According to LDA, zinc blende AlN co-doped with 25% Mg and 12.5% V on the cation sites (zero stress, one Al30Mg12V6N48 special quasirandom structure (SQS)) (remark: not checked against measurements) has an energy relative to the wurtzite phase of 59.4 meV per formula unit.